[GGA-PBE] HfTa2Nb2C5 (Imm2): formation energy = -0.72 eV per atom
[GGA-PBEsol] Ruddlesden–Popper Li2SrNb2O7 (I4/mmm), +3% biaxial (001) strain at constant perpendicular cell length (remark: doubtful: the differences between the cells may be largely numerical noise or rounding): mean electron effective mass = 0.42 electron masses